First-principles data

Task: estimate the DFT-HSE06 result for Li2Cu2PoO6 (C2/m, #12).
Answer: sizes of the largest moments within atomic spheres (Cu) 0.72 μB and sizes of the largest moments within atomic spheres (O) 0.12 μB

Q: What does DFT-HSE06 give for LaMnAl11O19 (P6_3mc, #186)?
A: The sizes of the largest moments within atomic spheres (Mn) is 3.95 μB.